r2SCAN with HSE06 band edges run on Cu2SiSeS2 in Imm2, orthorhombic, vacancy on the Si sublattice, Δμ at the growth limit of lowest defect ΔH_f (remark: further charges may be stable) finished: defect formation energy of the +1 charge state for E_F at the valence band edge = 3.71 eV, defect formation energy of the 0 charge state for E_F at the valence band edge = 3.38 eV, defect formation energy of the -3 charge state for E_F at the valence band edge = 5.47 eV
r2SCAN with HSE06 band edges run on tilasite (CaMg(AsO4)F), vacancy on the As sublattice, Δμ at the growth limit of lowest defect ΔH_f finished: defect formation energy of the -3 charge state for E_F at the valence band edge = 18.16 eV, defect formation energy of the -4 charge state for E_F at the valence band edge = 23.33 eV, defect formation energy of the -5 charge state for E_F at the valence band edge = 28.97 eV
r²SCAN run on Cu2MgSiSe4 in I-42m, tetragonal, (001) face, top layer a half-occupied layer of Cu, then 2 Se, from the bulk band edges finished: ionization energy = 4.8 eV
r²SCAN run on BaAs2O6 in C2/c, monoclinic, (010) face, top layer 2 O, then As finished: surface energy γ = 0.6 J/m^2